Computed values

With PBEsol, we obtain for cubic perovskite strontium stannate a shear modulus (Hill average) of 93.98 GPa, a Young's modulus (Hill average) of 235.0 GPa, an elastic constant C11 of 306.8 GPa, an elastic constant C12 of 81.84 GPa and an elastic constant C44 of 83.34 GPa.
With GFN1-xTB (tight binding), we obtain for lonsdaleite silicon a shear modulus (Hill average) of 44.85 GPa, a Young's modulus (Hill average) of 114.0 GPa, an energy relative to the diamond structure of 17.81 meV/atom, a Poisson's ratio (Hill average) of 0.271 and a Vickers hardness (empirical estimate) of 6.773 GPa. Experiment gives Si (Fd-3m) a shear modulus of 65 GPa (single crystal, approximate), a Young's modulus of 165 GPa (bulk) and a microindentation hardness of 1150 kgf/mm², or 11.28 GPa. Experiment gives Si (cubic, Fd-3m) a Poisson's ratio of 0.28.
Calculations on orthorhombic SnZr2GeO8 (Cmm2, No. 35) with MACE-MPA-0 (machine-learned potential) yield a shear modulus (Hill average) of 87.86 GPa, a Young's modulus (Hill average) of 227.1 GPa, a Poisson's ratio (Hill average) of 0.292, a longitudinal speed of sound in a polycrystal of 7.261 km/s, a transverse speed of sound in a polycrystal of 3.933 km/s and an elastic Debye temperature of 567.2 K.
Calculations on orthorhombic Ag3Ni (Pmm2, No. 25) with PET-OMat-S (machine-learned potential) yield a shear modulus (Hill average) of 27.20 GPa, a Young's modulus (Hill average) of 75.21 GPa, a Poisson's ratio (Hill average) of 0.383, a longitudinal speed of sound in a polycrystal of 3.800 km/s, a transverse speed of sound in a polycrystal of 1.657 km/s and an elastic Debye temperature of 221.0 K.
Calculations on rhombohedral SnSSe (R3m, No. 160) with PBE yield a shear modulus (Hill average) of 21.63 GPa, a Young's modulus (Hill average) of 53.54 GPa, an elastic constant C11 of 67.25 GPa, an elastic constant C12 of 20.03 GPa and an elastic constant C13 of 15.25 GPa.
Calculations on hexagonal Sr3BPO3 (P63/mmc, No. 194) (lattice parameters set to Ba3BPO3 values) with SevenNet-0 (machine-learned potential) yield a shear modulus (Hill average) of 15.20 GPa, a Young's modulus (Hill average) of 39.03 GPa, an elastic constant C11 of 55.14 GPa, an elastic constant C12 of 26.80 GPa, an elastic constant C13 of 12.78 GPa and an elastic constant C33 of 56.86 GPa.
With MACE-MPA-0+D3(BJ) (machine-learned potential), we obtain for cubic Al4ZnMgO8 (F-43m, No. 216) a shear modulus (Hill average) of 101.4 GPa, a Young's modulus (Hill average) of 261.0 GPa, an elastic constant C11 of 289.2 GPa, an elastic constant C12 of 161.3 GPa, an elastic constant C44 of 138.2 GPa and a Poisson's ratio (Hill average) of 0.287.
Calculations on tetragonal Ga3PAs2 (I-4m2, No. 119) with LDA yield a shear modulus (Hill average) of 48.69 GPa, a Young's modulus (Hill average) of 121.3 GPa, an elastic constant C11 of 153.8 GPa, an elastic constant C12 of 28.41 GPa and an elastic constant C13 of 57.02 GPa.
Calculations on orthorhombic Al7PAs6 (Imm2, No. 44) with PET-OMat-S (machine-learned potential) yield a shear modulus (Hill average) of 40.65 GPa and a Young's modulus (Hill average) of 102.0 GPa.
Calculations on cubic C (carbon) (Fd-3m, No. 227) with CHGNet 0.3.0 (machine-learned potential) yield a shear modulus (Hill average) of 245.6 GPa, a Young's modulus (Hill average) of 586.2 GPa, an elastic constant C11 of 555.1 GPa, an elastic constant C12 of 200.4 GPa, an elastic constant C44 of 305.4 GPa and a Poisson's ratio (Hill average) of 0.193. As measured, it has a shear modulus of 535.7 GPa (diamond, 298 K, isotropic average), a Young's modulus of 1143 GPa (diamond, polycrystal, 300 K, CVD diamond), a C11 of 1076 GPa (diamond, single crystal, 293 K, ultrasonic), a C12 of 125 GPa (diamond, single crystal, 298 K, adiabatic), a C44 of 576 GPa (diamond, 300 K) and a Poisson's ratio of 0.07 (diamond, indenter).
With r2SCAN, we obtain for tetragonal Ga2PAs (P-4m2, No. 115) a shear modulus (Hill average) of 52.57 GPa, a Young's modulus (Hill average) of 129.4 GPa, an elastic constant C11 of 159.3 GPa, an elastic constant C12 of 25.58 GPa and an elastic constant C13 of 55.17 GPa.
With MACE-MPA-0 (machine-learned potential), we obtain for trigonal ZnMgSe2 (P3m1, No. 156) a shear modulus (Hill average) of 20.26 GPa, a Young's modulus (Hill average) of 53.58 GPa, an elastic constant C11 of 79.62 GPa, an elastic constant C12 of 39.74 GPa, an elastic constant C13 of 30.79 GPa and an elastic constant C33 of 90.63 GPa.